Simulation summary

[r2SCAN+D3(BJ)-ATM] Ta3AlB8 (P6/mmm): density of states within about 0.4 eV of the Fermi level = 0.232 states/eV per atom
[HSEsol] TiTaGe (I4/mmm): density of states within about 0.4 eV of the Fermi level = 0.411 states/eV per atom
[optB86b-vdW] Hf3ZrMo2Ge4 (Amm2): density of states within about 0.4 eV of the Fermi level = 0.355 states/eV per atom
[MVS] BaAuAl2Ge (I4mm): density of states within about 0.4 eV of the Fermi level = 0.264 states/eV per atom
[PBEsol+D3(BJ)] Ag6InAl (P4/mmm), Pb_Ag (next to 8 Ag, 2 Al and 2 In), 1 in 24: density of states within about 0.4 eV of the Fermi level = 0.294 states/eV per atom
[OFR2] Ru4Pt (P63/mmc), Au_Pt, 25% Au: density of states within about 0.4 eV of the Fermi level = 0.943 states/eV per atom
[DFT-r2SCAN] NbRu2Pt (P4/mmm), Pt_Nb (q = 0), 32-atom cell: density of states within about 0.4 eV of the Fermi level = 0.816 states/eV per atom
[DFT-HSE06] La7YCo3 (P3): density of states within about 0.4 eV of the Fermi level = 0.900 states/eV per atom
[DFT-r2SCAN] BaPd2Al3 (P6/mmm), Cu substituting for Pd, 1 in 12: density of states within about 0.4 eV of the Fermi level = 0.574 states/eV per atom
[HSE12s] Pd4Au2Ag (P1), Va_Pd (q = 0) (site 8 of 8), 28-atom cell: density of states within about 0.4 eV of the Fermi level = 0.572 states/eV per atom
[r2SCAN+SOC] Ba3Au4 (R-3), Cu substituting for Au (site 1 of 3), 1 in 16: density of states within about 0.4 eV of the Fermi level = 0.556 states/eV per atom
[HSEsol] WRuCo2 (P4/mmm), Va_Co (q = 0), 32-atom cell: density of states within about 0.4 eV of the Fermi level = 0.345 states/eV per atom
[DFT-r2SCAN] W2MoCrN4 (P-6m2), neutral C interstitial, 32-atom cell: density of states within about 0.4 eV of the Fermi level = 0.489 states/eV per atom
[LDA (VWN)] ScPd2Ag (P4/mmm): density of states within about 0.4 eV of the Fermi level = 0.569 states/eV per atom
[DFT-r2SCAN] Mg6RhAg (C2/m), Au_Mg (13-fold site), 1 in 24: density of states within about 0.4 eV of the Fermi level = 0.337 states/eV per atom
[DFT-r2SCAN] Mg12RhIn3 (P4/mmm), Al_In (site 2 of 2), 8.33% Al: density of states within about 0.4 eV of the Fermi level = 0.386 states/eV per atom
[DFT-PBEsol] VNb2TaO8 (P2/m): density of states within about 0.4 eV of the Fermi level = 0.455 states/eV per atom, spin polarisation near the Fermi level = 32.68 %, largest spin moment on one atom = 1.519 μB
[DFT-r2SCAN] YGa3 (C2/m): density of states within about 0.4 eV of the Fermi level = 0.305 states/eV per atom
[N12] ScHf2Zn9 (C2/m), Ga_Zn (site 2 of 3), 1 in 27: density of states within about 0.4 eV of the Fermi level = 0.638 states/eV per atom
[DFT-PBEsol] Ta2NbWCo8 (P3m1), C_i (q = 0), 36-atom cell: density of states within about 0.4 eV of the Fermi level = 1.311 states/eV per atom, net spin moment of the cell = 0.001 μB, largest spin moment on one atom = 0.000 μB
[DFT-PBEsol] Sc4RhPd2In (R-3m), Pd_In (q = 0), 32-atom cell: density of states within about 0.4 eV of the Fermi level = 0.664 states/eV per atom
[DFT-HSE06] Ni4AuIn (F-43m), Zn_Au, 1 in 4 (remark: not the ground state; doubtful): density of states within about 0.4 eV of the Fermi level = 0.634 states/eV per atom
[MN15-L] ZrCo5 (F-43m), Au substituting for Co (16-fold site), 1 in 20: density of states within about 0.4 eV of the Fermi level = 1.084 states/eV per atom, spin polarisation near the Fermi level = -63.12 %, net spin moment of the cell = 29.67 μB, largest spin moment on one atom = 2.141 μB
[SG4] Zr6TiC7 (R-3m), Va_Zr (q = 0) (site 1 of 3), 42-atom cell: density of states within about 0.4 eV of the Fermi level = 0.276 states/eV per atom